Formula  Symmetry  System  Method  Remark  Result
α-aluminium oxide  -  pair made of an yttrium substitutional on aluminum and a vacant aluminum site, charge -3, atom: Al with 6 O at 1.79 to 2.00 Å, 2.5 Å from the defect  PBEsol ΔSCF on r2SCAN geometries  such values missed their lab check, which had only other elements  ΔEB(Al 2p) relative to the perfect crystal -1.58 eV
amorphous Al2O3 on amorphous InGaZnO4  -  Al atom (bonded to 4 O at 1.71 to 1.78 Å; 4.9 Å from the defect's centre; 0.9 Å into the amorphous Al2O3 from the interface) at an O vacancy with added H (charge +3; 2.1 Å into the amorphous InGaZnO4 from the interface) in a stack  r2SCAN ΔSCF on HSE06 geometries  atoms' shifts narrowly missed their lab check; one small model of the interface; includes a wider rearrangement of the stack; an unsure alignment; atoms move off their sites; the passivant doesn't stay bonded at the defect; the frozen core made Al's shifts 12% off in test molecules  change in the same atom's Al 2p binding energy on introducing the defect 0.42 eV
4H-carborundum  -  pair made of an aluminum substitutional on silicon and an arsenic substitutional on silicon, 4H polytype, charge 0, on the Si site with 4 C at 1.89 to 1.90 Å and the Si site with 4 C at 1.88 to 1.89 Å, atom: Al with 4 C at 1.97 to 1.99 Å, part of the defect  PBEsol ΔSCF on r2SCAN geometries  such values missed their lab check, which had only other elements  Al 2p core-level binding energy shift relative to substitutional Al on the Si site in charge state -1 0.41 eV
wurtzite gallium(III) nitride  P63mc, No. 186  pair made of an aluminum substitutional on gallium and a magnesium substitutional on gallium, charge -1, atom: Al with 4 N at 1.85 to 1.91 Å, part of the defect  r2SCAN ΔSCF  such values missed their lab check, which had only other elements  Al 2p core-level binding energy shift relative to substitutional Al on the Ga site in charge state 0 -0.53 eV; Al 2p BE shift due to initial-state effects, relative to the Al-on-Ga defect at q = 0 -0.53 eV; final-state screening term in ΔEB(Al 2p) relative to Al_Ga(q = 0) 0.00 eV
Al2O3/Al0.25Ga0.75N(0001) stack  -  Al atom (bonded to 1 H at 1.73 Å and 4 N at 1.93 to 1.99 Å; bonded to the added H; 4.2 Å into the Al0.25Ga0.75N from the interface at the N face (000-1) of Al0.25Ga0.75N) at interstitial H (charge -1; 4.8 Å into the Al0.25Ga0.75N from the interface at the N face (000-1) of Al0.25Ga0.75N) in a stack  r2SCAN ΔSCF on HSE06 geometries  atoms' shifts narrowly missed their lab check; one small model of the interface; the glass has partly ordered; the frozen core made Al's shifts 12% off in test molecules  Al 2p binding energy shift referenced to the average in the interior of defect-free Al0.25Ga0.75N -0.61 eV
wurtzite aluminium nitride  -  pair made of an yttrium substitutional on aluminum and a vacant aluminum site, charge -3, atom: Al with 4 N at 1.77 to 1.92 Å, 3.2 Å from the defect  HSE06 ΔSCF on r2SCAN geometries  such values missed their lab check, which had only other elements  ΔEB(Al 2p) relative to the perfect crystal -1.71 eV